Calculations on the decomposition of surface-bound HCOOH to surface-bound HCOO and H on Rh(111) with 6.0 coadsorbed Cl atoms per nm² (slab area 1.01 × 10⁻¹⁴ cm² per cell) with harmonic transition-state theory on rev-vdW-DF2 (remark: this method missed its lab check on clean surfaces' barriers; any barrier to entering the layer is left out) yield a log10 of the unblocked reaction probability per gas-surface encounter at 300 °C (no blocking by the layer) of -1.5. With harmonic transition-state theory on optB88-vdW//rev-vdW-DF2, we obtain for HF* dissociation into F* and H* on CO-covered Ru(0001) (CO coverage 3.9 nm⁻²) (slab area 1.02 × 10⁻¹⁴ cm² per cell) (remark: the same calculation in rev-vdW-DF2 missed its lab check on clean surfaces' barriers; any barrier to entering the layer is left out) a log10 of the unblocked reaction probability per gas-surface encounter at 300 °C (no blocking by the layer) of -2.5. Calculations on the reaction Mo((CH3)3CN)2(N(CH3)2)2* → Mo((CH3)3CN)2(CH3NCH2)(N(CH3)2)* + H* on Mo(110) precovered with 11.4 Si per nm² (slab area 1.75 × 10⁻¹⁴ cm² per cell) with harmonic transition-state theory on rev-vdW-DF2 (remark: this method missed its lab check on clean surfaces' barriers; the barrier may be too high, as the path starts above the reactants' lowest state; may be too fast, as any rise to the separated fragments isn't counted) yield a log₁₀ of the surface reaction probability per collision from the gas phase at 300 °C of 0.0. With harmonic transition-state theory on r²SCAN+rVV10//rev-vdW-DF2, we obtain for the reaction Ir(MeCp)(chd)* → Ir(cyclo[CH2CHCHCHCHCH])(MeCp)* + H* on Ir(111) precovered with 7.4 O per nm² (1.61 nm² cell, chd: 1,3-cyclohexadiene) (remark: the same calculation in rev-vdW-DF2 missed its lab check on clean surfaces' barriers; any barrier to entering the layer is left out; may be too fast, as any rise to the separated fragments isn't counted) a log10 of the unblocked reaction probability per gas-surface encounter at 300 °C (no blocking by the layer) of 0.0.